Simulation summary

ωB97M-V/SMD//B3LYP-D4 gives the second transition state of Ti-O bond cleavage in the TiO2 cluster model Ti(OH)3-OTi(OH)3 by H2O2 in aqueous solution, the O-O bond of H2O2 retained (3 further explicit waters, etchant at 1 mol/L, a path on which the metal first binds the new group; at this point: H transfer) a Ti–O(leaving group) Wiberg bond index of 0.98, a net atomic charge of the titanium centre from intrinsic atomic orbitals of 1.50 e and a q_IAO(leaving O) of -0.73 e.